Calculated properties

O vacancy with 2 La in place of 2 Hf beside it near the interface of amorphous HfO2 on monolayer MoS2, 1.1 Å into the amorphous HfO2 from interface 1 by r2SCAN+rVV10 (remark: one site in one model; the defect moves or rebonds away from this site; a lower structure may be missing; a nearby site is lower; a lower state of another sort isn't counted; not checked against measurements) -> passivation reaction energy (negative if exothermic) exchanging atoms with double hcp La and hcp Hf (Fermi level at mid-gap of monolayer MoS2) 2.19 eV